{"formula": "cubic ZrO2", "xc": "PBEsol", "speed of sound (shear waves, polycrystal) [km/s]": 4.198, "Debye temperature Θ_D from the average sound velocity [K]": 631.9, "experimental value": "ZrO2 (phase not stated): transverse speed of sound = 3660 m/s (ceramic, sample density 5.70 g/cm3)"}
{"formula": "trigonal Ge2SbInTe5", "sg": "P3m1", "case": "+2.4% biaxial strain in the (0001) plane", "xc": "r2SCAN+rVV10", "average volume per atom [Å^3/atom]": 30.0}
{"formula": "orthorhombic Ti3Ni2Ga6", "sg": "Pmmn", "xc": "PBE", "total magnetic moment per atom [μB per atom]": 0.00}
{"formula": "rhombohedral GaAlAsSb", "sg": "R3m", "xc": "SevenNet-l3i5 (machine-learned potential)", "average volume per atom [Å^3/atom]": 26.4}
{"formula": "PbGeCTe", "case": "2D slab, +2% biaxial strain in its plane", "xc": "PBEsol", "N(E) within ~0.2 eV of E_F [states/eV per atom]": 0.237, "mean in-plane 2D stress (positive = tensile) [N/m]": 4.464}
{"formula": "rhombohedral HgZn4S5", "sg": "R3m", "xc": "Stillinger-Weber (force field)", "elastic constant C44 [GPa]": 21.06}
{"formula": "SnPbSi", "sg": "P3m1", "xc": "PET-MAD-S 1.6 (machine-learned potential)", "remark": "doubtful: it relaxed to a cell whose proportions differ from the given one's by over 8%", "formation enthalpy [eV/atom]": 0.24}
{"formula": "zinc-blende AlP", "sg": "F-43m", "xc": "GFN1-xTB (tight binding)", "remark": "without LO-TO splitting", "highest optical phonon frequency at Γ [cm^-1]": 369, "experimental value": "zone-centre TO phonon = 54.6 meV, or 440 cm⁻¹ (300 K)"}
{"formula": "ZnO", "sg": "R-3m", "case": "on the lattice of NiO", "xc": "rigid-ion Morse (force field)", "frequency of the highest optical mode at Γ in the computed cell [cm^-1]": 708.3}
{"formula": "NiAsS3", "sg": "C2/m", "xc": "r2SCAN+rVV10", "N(E) within ~0.2 eV of E_F [states/eV per atom]": 0.445}
{"formula": "SrMgVO4", "sg": "I4mm", "xc": "BLYP", "remark": "doubtful: it includes the strain energy of another functional's geometry", "formation enthalpy [eV/atom]": -2.71}
{"formula": "tetragonal PbSiGe2", "sg": "P-4m2", "case": "-3% uniaxial strain along [110]", "xc": "PBEsol", "mean lateral strain ε_lat [%]": 1.061}
{"formula": "AuCuIn2Sn4", "sg": "P-3m1", "xc": "r2SCAN", "lattice parameter a [angstrom]": 4.441, "cell parameter along the c axis [angstrom]": 11.71, "mass per unit volume [g/cm^3]": 8.010, "⟨d_NN⟩ [angstrom]": 2.797, "minimum distance from Au to its nearest neighbors [angstrom]": 2.825, "first-shell Au bond distance (max.) [angstrom]": 3.032}
{"formula": "tetragonal MgZn4O5", "sg": "I-4m2", "case": "-2.25% uniaxial strain along [001]", "xc": "rigid-ion Morse (force field)", "average volume per atom [Å^3/atom]": 11.7}
{"formula": "B-Nb2O5", "sg": "C2/c", "case": "+2% uniaxial strain along [010]", "xc": "PBEsol", "hole effective mass m_h* harmonically averaged over directions [m_e]": 2.742}
{"formula": "rhombohedral Cs2CdSeSO6", "sg": "R3m", "xc": "HSE06@PBE", "calculated smallest direct gap [eV]": 4.908}